DFT results

[BEEF-vdW] La2Ag2SiSn (P3m1): electronic density of states near the Fermi level (within about 0.2 eV) = 0.188 states/eV per atom